At the r²SCAN+rVV10 level, CdZn6Si42P6 [#162] shows a formation energy of -0.02 eV/atom.
At the r²SCAN level, PaNTe [P4/nmm] shows a formation energy of -1.78 eV/atom.